r²SCAN gives NaInGa₂S₄ in No. 87 (remark: doubtful: the cell and its end members may not have kept one structure) an energy of mixing from InGaS2 and NaGaS2 in the I4/mcm structure of 83.15 meV/atom.